{"formula": "TiAl2Si2", "sg": "P-3m1", "xc": "PET-MAD-S 1.6 (machine-learned potential)", "lowest zone-centre optic mode frequency (negative when imaginary) [cm-1]": 169.0}
{"formula": "As4 Mg1 Sn2 Zn1", "sg": "I4̄", "xc": "r²SCAN", "lowest zone-centre optic mode frequency (negative when imaginary) [cm-1]": 65.30, "mean κ_lat (T = 300 K) [W m-1 K-1]": 12.51, "κL (⊥ c, 300 K) [W m-1 K-1]": 12.18, "average lattice thermal conductivity of the isotopically pure crystal at 300 K [W m-1 K-1]": 12.82}
{"formula": "O6 Pd1 Pt2 Sr1", "sg": "Cmmm", "case": "+4.5% (100) biaxial strain, out-of-plane dimension fixed", "xc": "HSE", "lowest zone-centre optic mode frequency (negative when imaginary) [cm-1]": 105.8}
{"formula": "Hg7 Mg1 S1 Se7", "sg": "P3m1", "xc": "PET-MAD-S 1.6+D3(BJ) (machine-learned potential)", "lowest zone-centre optic mode frequency (negative when imaginary) [cm-1]": 13.81}